Calculated properties

| Crystal | System | Method | Remark | Result |
|---|---|---|---|---|
| amorphous In2O3 | O atom (bonded to 3 In; 3.19 Å from the defect) at an O vacancy holding two H (charge 0; as two H on metals; the missing O was bonded to 4 In; nearest metals In at 2.1 Å, In at 2.4 Å, In at 2.7 Å, In at 2.8 Å and In at 3.5 Å) | LAK on r2SCAN geometries | such values missed their lab check; a learned potential made the glass; includes a lasting rearrangement of the glass | C_Q(¹⁷O) 4.39 MHz |
| a-GaZnO (Ga:Zn = 2:1) | O atom (bonded to 1 Ga and 2 Zn; 3.99 Å from the defect) at interstitial H (charge -1; as a hydroxyl; nearest metals Ga at 2.5 Å, Ga at 2.5 Å, Zn at 2.9 Å, Ga at 3.0 Å and Ga at 3.2 Å) | LAK on r2SCAN geometries | such values missed their lab check; a learned potential made the glass; metals trap two of the electrons, and in HSE06 such forms are almost never as stable as charge +1; includes a lasting rearrangement of the glass | C_Q(¹⁷O) 4.69 MHz |
| low-density a-InGaZnO$_{4}$ (ρ = 5.24 g/cm³) | O atom (neighbours Ga at 1.82 Å (which has 5 O), Ga at 1.92 Å (4 O), Zn at 1.97 Å (4 O); 2.48 Å from the defect) at interstitial H (charge -1; as H on metal; nearest metals Ga at 1.6 Å, In at 2.0 Å, Ga at 2.9 Å, Ga at 3.1 Å and Ga at 3.1 Å) | LAK on r2SCAN geometries | such values missed their lab check; a learned potential made the glass; usually not the lowest form at this charge; the sign means little, as η is near 1 | C_Q(¹⁷O) 4.97 MHz; electric field gradient asymmetry parameter 0.96 |
| a-InZnO (In:Zn = 5:1) | O atom (bonded to 2 In and 2 Zn; 3.80 Å from the defect) at an O vacancy (charge +2; the missing O was bonded to 3 In and 1 Zn; nearest metals Zn at 2.5 Å, In at 2.6 Å, In at 2.7 Å, In at 2.7 Å and In at 3.0 Å) | LAK on r2SCAN geometries | such values missed their lab check; a learned potential made the glass | C_Q(¹⁷O) -3.03 MHz |
| non-crystalline In–Ga–Zn oxide with [In]:[Ga]:[Zn] = 3:1:2 | O atom (bonded to 1 In and 3 Zn; 3.10 Å from the defect) at an O vacancy (charge +2; the missing O was bonded to 1 In, 1 Ga and 2 Zn; nearest metals Ga at 1.9 Å, In at 2.4 Å, Zn at 2.4 Å, Zn at 2.9 Å and Zn at 3.0 Å) | r2SCAN meta-GGA | such values missed their lab check; a learned potential made the glass; includes a lasting rearrangement of the glass | C_Q(¹⁷O) -3.47 MHz; electric field gradient asymmetry parameter 0.83 |
| non-crystalline In–Ga–Zn oxide with [In]:[Ga]:[Zn] = 2:1:1 | O atom (bonded to 2 In and 1 Ga; 1.68 Å from the defect) at interstitial H (charge +1; as a hydroxyl; nearest metals Zn at 2.4 Å, In at 2.6 Å, Zn at 2.6 Å, Ga at 2.7 Å and In at 2.8 Å) | r2SCAN meta-GGA | such values missed their lab check; a learned potential made the glass; includes a lasting rearrangement of the glass | C_Q(¹⁷O) 4.11 MHz; electric field gradient asymmetry parameter 0.54 |
| non-crystalline In–Ga–Zn oxide with [In]:[Ga]:[Zn] = 5:1:3 | O atom (bonded to 2 In, 1 Ga and 1 Zn; 3.73 Å from the defect) at an O vacancy (charge +2; the missing O was bonded to 3 In; nearest metals In at 2.1 Å, In at 2.4 Å, In at 2.5 Å, Ga at 3.1 Å and Zn at 3.5 Å) | r2SCAN meta-GGA | such values missed their lab check; a learned potential made the glass | C_Q(¹⁷O) -2.09 MHz; electric field gradient asymmetry parameter 0.89 |
| amorphous In-Ga-Zn oxide (In:Ga:Zn = 4:2:3) | O atom (bonded to 1 In and 2 Ga; 3.19 Å from the defect) at an O vacancy holding one H (charge -1; as H on metal; the missing O was bonded to 2 In and 1 Zn; nearest metals In at 1.7 Å, In at 2.1 Å, Zn at 2.1 Å, In at 3.4 Å and In at 3.5 Å) | r2SCAN meta-GGA | such values missed their lab check; a learned potential made the glass; metals trap two of the electrons, and in HSE06 such forms are almost never as stable as charge +1 | C_Q(¹⁷O) 5.58 MHz; electric field gradient asymmetry parameter 0.29 |
| non-crystalline In–Ga–Zn oxide with [In]:[Ga]:[Zn] = 2:3:1 | O atom (bonded to 1 In and 2 Ga; 2.71 Å from the defect) at an O vacancy holding one H (charge -1; as H on metal; the missing O was bonded to 1 In and 2 Ga; nearest metals Ga at 1.8 Å, Ga at 1.8 Å, In at 2.1 Å, Ga at 3.6 Å and Ga at 3.6 Å) | LAK on r2SCAN geometries | such values missed their lab check; a learned potential made the glass; it may ionize in a larger cell; metals trap two of the electrons, and in HSE06 such forms are almost never as stable as charge +1 | C_Q(¹⁷O) 5.48 MHz |
| Ga$_{2}$O$_{3}$ with an amorphous structure | O atom (bonded to 3 Ga; 2.46 Å from the defect) at an O vacancy holding one H (charge -1; as H on metal; the missing O was bonded to 3 Ga; nearest metals Ga at 1.3 Å, Ga at 1.6 Å, Ga at 2.6 Å, Ga at 3.5 Å and Ga at 3.5 Å) | HSE06 on r2SCAN geometries | such values missed their lab check; a learned potential made the glass; metals trap two of the electrons, and in HSE06 such forms are almost never as stable as charge +1 | C_Q(¹⁷O) 4.59 MHz |
| amorphous In-Ga-Zn oxide (In:Ga:Zn = 2:2:1) | O atom (bonded to 2 In and 1 Ga at 1.85 to 2.17 Å), defect-free, quenched sample 4 | r2SCAN meta-GGA | such values missed their lab check; a learned potential made the glass | C_Q(¹⁷O) 5.16 MHz; electric field gradient asymmetry parameter 0.56 |
| amorphous In-Ga oxide (In:Ga = 1:1) | O atom (bonded to 1 In and 2 Ga; 3.90 Å from the defect) at an O vacancy (charge 0; the missing O was bonded to 2 In and 1 Ga; nearest metals In at 1.8 Å, In at 2.3 Å, Ga at 3.0 Å, Ga at 3.1 Å and Ga at 3.3 Å) | LAK on r2SCAN geometries | such values missed their lab check; a learned potential made the glass | C_Q(¹⁷O) -3.53 MHz |
| non-crystalline In–Ga–Zn oxide with [In]:[Ga]:[Zn] = 3:1:1 | O atom (bonded to 2 In and 2 Ga; 2.77 Å from the defect) at interstitial H (charge -1; as H on metal; nearest metals Zn at 1.7 Å, In at 1.9 Å, In at 3.0 Å, In at 3.3 Å and Ga at 3.4 Å) | r2SCAN meta-GGA | such values missed their lab check; a learned potential made the glass; usually not the lowest form at this charge | C_Q(¹⁷O) 3.27 MHz; electric field gradient asymmetry parameter 0.69 |
| amorphous In-Ga-Zn oxide (In:Ga:Zn = 1:1:2) | O atom (bonded to 2 Ga and 1 Zn; 3.74 Å from the defect) at interstitial H (charge -1; as H on metal; nearest metals Ga at 1.7 Å, In at 1.9 Å, Zn at 2.7 Å, In at 3.1 Å and Zn at 3.2 Å) | r2SCAN meta-GGA | such values missed their lab check; a learned potential made the glass; usually not the lowest form at this charge | C_Q(¹⁷O) -4.80 MHz; electric field gradient asymmetry parameter 0.42 |
| amorphous In-Ga-Zn oxide (In:Ga:Zn = 1:1:4) | O atom (bonded to 1 Ga and 3 Zn; 3.84 Å from the defect) at an O vacancy (charge +2; the missing O was bonded to 2 In and 2 Zn; nearest metals Zn at 2.4 Å, In at 2.4 Å, In at 2.4 Å, Zn at 2.9 Å and Zn at 3.4 Å) | LAK on r2SCAN geometries | such values missed their lab check; a learned potential made the glass | C_Q(¹⁷O) -3.72 MHz |
| a-GaZnO (Ga:Zn = 1:1) | O atom (bonded to 2 Ga and 2 Zn; 2.66 Å from the defect) at an O vacancy holding two H (charge +2; as one H on metal and a hydroxyl; the missing O was bonded to 2 Ga and 1 Zn; nearest metals Ga at 1.7 Å, Ga at 2.1 Å, Zn at 2.2 Å, Zn at 3.3 Å and Zn at 3.5 Å) | HSE06 on r2SCAN geometries | such values missed their lab check; a learned potential made the glass | C_Q(¹⁷O) 2.34 MHz |
| a-InGaO (In:Ga = 3:1) | O atom (bonded to 2 In and 2 Ga; 2.79 Å from the defect) at an O vacancy holding one H (charge -1; as H on metal; the missing O was bonded to 3 In and 1 Ga; nearest metals Ga at 1.3 Å, In at 1.7 Å, In at 2.6 Å, In at 2.6 Å and In at 3.7 Å) | r2SCAN meta-GGA | such values missed their lab check; a learned potential made the glass; metals trap two of the electrons, and in HSE06 such forms are almost never as stable as charge +1 | C_Q(¹⁷O) -2.18 MHz; electric field gradient asymmetry parameter 0.65 |
| amorphous In-Zn oxide (In:Zn = 1:1) | O atom (bonded to 3 In and 1 Zn; 3.45 Å from the defect) at an O vacancy holding one H (charge +1; as H on metal; the missing O was bonded to 4 In; nearest metals In at 2.1 Å, In at 2.2 Å, In at 2.8 Å, Zn at 3.2 Å and In at 3.2 Å) | LAK on r2SCAN geometries | such values missed their lab check; a learned potential made the glass; includes a lasting rearrangement of the glass | C_Q(¹⁷O) 3.73 MHz |
| non-crystalline In–Ga–Zn oxide with [In]:[Ga]:[Zn] = 1:3:2 | O atom (bonded to 1 In and 2 Ga at 1.82 to 2.16 Å), quenched sample no. 1, free of defects | LAK on r2SCAN geometries | such values missed their lab check; a learned potential made the glass | C_Q(¹⁷O) 3.62 MHz |
| a-InZnO (In:Zn = 1:5) | O atom (bonded to 5 Zn; to 4 Zn without the defect; 2.85 Å from the defect) at interstitial H (charge -1; as a hydroxyl; nearest metals Zn at 2.4 Å, Zn at 2.4 Å, Zn at 2.6 Å, Zn at 2.8 Å and Zn at 2.9 Å) | HSE06 on r2SCAN geometries | such values missed their lab check; a learned potential made the glass; it may ionize in a larger cell; metals trap two of the electrons, and in HSE06 such forms are almost never as stable as charge +1; includes a lasting rearrangement of the glass; the sign means little, as η is near 1 | C_Q(¹⁷O) -2.50 MHz |
| non-crystalline In–Ga–Zn oxide with [In]:[Ga]:[Zn] = 10:1:1 | O atom (bonded to 3 In at 2.04 to 2.15 Å), quenched sample no. 2, free of defects | r2SCAN meta-GGA | such values missed their lab check; a learned potential made the glass | C_Q(¹⁷O) 3.71 MHz; electric field gradient asymmetry parameter 0.75 |
| non-crystalline In–Ga–Zn oxide with [In]:[Ga]:[Zn] = 1:4:1 | O atom (bonded to 2 Ga and 1 Zn; to 1 In, 1 Ga and 2 Zn without the defect; 3.48 Å from the defect) at an O vacancy (charge +2; the missing O was bonded to 1 In and 2 Ga; nearest metals Ga at 2.6 Å, In at 2.7 Å, Ga at 3.1 Å, Ga at 3.3 Å and Zn at 3.4 Å) | LAK on r2SCAN geometries | such values missed their lab check; a learned potential made the glass; includes a lasting rearrangement of the glass | C_Q(¹⁷O) -5.46 MHz |
| a-GaZnO (Ga:Zn = 5:1) | O atom (bonded to 3 Ga; 3.44 Å from the defect) at interstitial H (charge -1; as a hydroxyl; nearest metals Ga at 2.4 Å, Ga at 2.6 Å, Ga at 2.6 Å, Ga at 2.8 Å and Zn at 2.8 Å) | LAK on r2SCAN geometries | such values missed their lab check; a learned potential made the glass; it may ionize in a larger cell; metals trap two of the electrons, and in HSE06 such forms are almost never as stable as charge +1; includes a lasting rearrangement of the glass | C_Q(¹⁷O) 5.57 MHz |
| amorphous In-Ga-Zn oxide (In:Ga:Zn = 3:2:1) | O atom (bonded to 2 In and 1 Ga; to 2 In and 2 Ga without the defect; 2.95 Å from the defect) at an O vacancy (charge +2; the missing O was bonded to 2 In and 1 Ga; nearest metals In at 2.0 Å, In at 2.4 Å, Ga at 2.6 Å, Ga at 3.0 Å and Ga at 3.4 Å) | r2SCAN meta-GGA | such values missed their lab check; a learned potential made the glass | C_Q(¹⁷O) 4.20 MHz; electric field gradient asymmetry parameter 0.60 |
| a-InZnO (In:Zn = 1:3) | O atom (bonded to 4 Zn; 3.73 Å from the defect) at interstitial H (charge -1; as a hydroxyl; nearest metals Zn at 2.3 Å, Zn at 2.5 Å, Zn at 2.6 Å, In at 2.7 Å and Zn at 3.0 Å) | LAK on r2SCAN geometries | such values missed their lab check; a learned potential made the glass; it may ionize in a larger cell; metals trap two of the electrons, and in HSE06 such forms are almost never as stable as charge +1 | C_Q(¹⁷O) -1.65 MHz |
| amorphous In-Ga-Zn oxide (In:Ga:Zn = 2:1:3) | O atom (bonded to 1 In, 1 Ga and 1 Zn; 2.57 Å from the defect) at interstitial H (charge -1; as H on metal; nearest metals Ga at 1.7 Å, Zn at 2.0 Å, Zn at 2.4 Å, Zn at 2.8 Å and Zn at 3.2 Å) | HSE06 on r2SCAN geometries | such values missed their lab check; a learned potential made the glass; usually not the lowest form at this charge | C_Q(¹⁷O) 3.95 MHz |
| non-crystalline In–Ga–Zn oxide with [In]:[Ga]:[Zn] = 1:2:1 | O atom (bonded to 2 Ga and 1 Zn; 2.41 Å from the defect) at an O vacancy holding two H (charge +2; as one H on metal and a hydroxyl; the missing O was bonded to 1 In, 2 Ga and 1 Zn; nearest metals Ga at 1.7 Å, Ga at 2.2 Å, In at 2.4 Å, Zn at 2.5 Å and Zn at 3.6 Å) | r2SCAN meta-GGA | such values missed their lab check; a learned potential made the glass | C_Q(¹⁷O) 5.74 MHz; electric field gradient asymmetry parameter 0.42 |